Computed values

Calculations on N on O's site next to N on O's site in monoclinic HfO2 [P21/c] (charge +3, spin 1/2, on the O site with 3 Hf at a mean 2.08 Å and the O site with 3 Hf at a mean 2.08 Å, about C1 symmetry, nucleus: O with 4 Hf at 2.03 to 2.32 Å, 3.59 Å from the atom with the most spin) with PBEsol on HSE06 geometries yield an isotropic ¹⁷O HFCC of -3.12 MHz, an anisotropic ¹⁷O hyperfine coupling constant b (A∥ = a + 2b) of -2.01 MHz, a ¹⁷O quadrupole coupling constant of 0.81 MHz and an atomic spin population (Voronoi partitioning) of 0.014 electrons.
Calculations on a Ti atom occupying a Hf lattice site in ordered Hf₀.₅Zr₀.₅O₂ [Pc, monoclinic] (polar orthorhombic phase, Hf and Zr in alternate (001) planes, charge -1, spin 1/2, about C1 symmetry, nucleus: O with 2 Zr at 2.11 to 2.22 Å, 1 Ti at 2.14 Å and 1 Hf at 2.23 Å, 2.14 Å from the atom with the most spin) with HSE06 yield an isotropic ¹⁷O HFCC of 2.45 MHz, an anisotropic ¹⁷O hyperfine coupling constant b (A∥ = a + 2b) of -1.17 MHz, a ¹⁷O quadrupole coupling constant of -1.53 MHz, an electric field gradient asymmetry parameter of 0.17, an atomic spin population (Voronoi partitioning) of 0.006 electrons and a site-projected net spin of p character (PAW sphere) of -0.003 electrons.
Calculations on a Pt atom occupying a Si lattice site in α-quartz silicon(IV) oxide (charge +1, spin 1/2, about C2 symmetry, nucleus: O with 1 Si at 1.68 Å and 1 Pt at 1.88 Å, 1.88 Å from the atom with the most spin, mean of 2 alike) with r2SCAN on HSE06 geometries (remark: the ground state is unsure; in a test radical the isotropic part was over 25% off the all-electron value) yield an isotropic ¹⁷O HFCC of -21.9 MHz and an anisotropic ¹⁷O hyperfine coupling constant b (A∥ = a + 2b) of -36.9 MHz.
Calculations on a vacant O site in zircon-type hafnium(IV) silicate (charge +1, spin 1/2, about Cs symmetry, nucleus: O with 1 Si at 1.61 Å and 2 Hf at 2.22 to 2.23 Å, 1.61 Å from the atom with the most spin) with HSE06 (remark: this charge is never the stable one) yield an isotropic ¹⁷O HFCC of -53.1 MHz, an anisotropic ¹⁷O hyperfine coupling constant b (A∥ = a + 2b) of -13.6 MHz, a ¹⁷O quadrupole coupling constant of 3.74 MHz, an electric field gradient asymmetry parameter of 0.85, an atomic spin population (Voronoi partitioning) of 0.085 electrons and a s-projected spin magnetization within the atom's PAW sphere of 0.006 electrons.
With DD-PBE0 on HSE06 geometries, we obtain for a vacant Sr site next to a H interstitial defect in antiferrodistortive strontium titanium oxide (charge 0, spin 1/2, about C1 symmetry, nucleus: O with 2 Ti at 1.88 to 2.09 Å and 2 Sr at 2.67 to 2.68 Å, 2.66 Å from the atom with the most spin) (remark: this charge is never the stable one; some of the distortion may be the host's own) an isotropic ¹⁷O HFCC of -8.66 MHz, an anisotropic ¹⁷O hyperfine coupling constant b (A∥ = a + 2b) of -13.4 MHz, a ¹⁷O quadrupole coupling constant of -1.77 MHz and an atomic spin population (Voronoi partitioning) of 0.081 electrons.
With DD-PBE0 on HSE06 geometries, we obtain for interstitial Cu in α-Al2O3 [R-3c] (charge +3, spin 1, about S6 symmetry, nucleus: O with 4 Al at 1.84 to 2.01 Å, 4.6 Å from the atom with the most spin, mean of 6 alike) an isotropic ¹⁷O HFCC of -0.67 MHz, an anisotropic ¹⁷O hyperfine coupling constant b (A∥ = a + 2b) of -0.58 MHz, a ¹⁷O quadrupole coupling constant of 2.39 MHz and an atomic spin population (Voronoi partitioning) of 0.005 electrons.
Calculations on a N atom occupying an O lattice site in monoclinic zirconium oxide [P2₁/c, monoclinic] (charge 0, spin 1/2, on the O site with 3 Zr at a mean 2.09 Å, about C1 symmetry, nucleus: O with 3 Zr at 2.05 to 2.15 Å, 2.83 Å from the atom with the most spin) with PBEsol on HSE06 geometries (remark: this charge is never the stable one) yield an isotropic ¹⁷O HFCC of -4.44 MHz, an anisotropic ¹⁷O hyperfine coupling constant b (A∥ = a + 2b) of -6.00 MHz and an atomic spin population (Voronoi partitioning) of 0.038 electrons.
With PBEsol on HSE06 geometries, we obtain for an Al atom occupying a Ti lattice site in rutile (titanium(IV) oxide) (charge 0, spin 1/2, about C1 symmetry, nucleus: O with 3 Ti at 1.90 to 2.02 Å, 2.77 Å from the atom with the most spin, mean of 2 alike) an isotropic ¹⁷O HFCC of -3.11 MHz, an anisotropic ¹⁷O hyperfine coupling constant b (A∥ = a + 2b) of -5.37 MHz and an atomic spin population (Voronoi partitioning) of 0.033 electrons.
Calculations on a S atom occupying an O lattice site in InGaZnO₄ (indium gallium zinc oxide) [P2/m, monoclinic] (Ga and Zn ordered in rows, charge +3, spin 1/2, on the O site with 3 In and 1 Zn at a mean 2.12 Å, about C1 symmetry, nucleus: O with 2 Zn at 1.85 to 1.97 Å and 1 Ga at 1.86 Å, 3.37 Å from the atom with the most spin) with HSE06 (remark: this charge is never the stable one) yield an isotropic ¹⁷O HFCC of -11.0 MHz, an anisotropic ¹⁷O hyperfine coupling constant b (A∥ = a + 2b) of -6.11 MHz, a ¹⁷O quadrupole coupling constant of 4.23 MHz, an electric field gradient asymmetry parameter of 0.83, an atomic spin population (Voronoi partitioning) of 0.036 electrons and a s-projected spin magnetization within the atom's PAW sphere of 0.002 electrons.
Calculations on a Na atom occupying a Ga lattice site in beta-gallia (charge -1, spin 1/2, on the Ga site with 6 O at a mean 2.00 Å, about C1 symmetry, nucleus: O with 2 Ga at 1.90 to 2.05 Å and 1 Na at 2.28 Å, with the most spin) with r2SCAN on HSE06 geometries (remark: in a test radical the isotropic part was over 25% off the all-electron value) yield an isotropic ¹⁷O HFCC of -96.7 MHz and an anisotropic ¹⁷O hyperfine coupling constant b (A∥ = a + 2b) of -116 MHz.
Calculations on C on Si's site next to O on N's site in β-Si3N4 [P63/m] (charge -2, spin 1/2, on the N site with 3 Si at a mean 1.74 Å, about C1 symmetry, nucleus: O with 2 Si at 1.59 to 1.64 Å, part of the defect, 2.4 Å from the atom with the most spin) with PBEsol on HSE06 geometries yield an isotropic ¹⁷O HFCC of -28.8 MHz, an anisotropic ¹⁷O hyperfine coupling constant b (A∥ = a + 2b) of -4.50 MHz, a ¹⁷O quadrupole coupling constant of -4.69 MHz and an atomic spin population (Voronoi partitioning) of 0.032 electrons.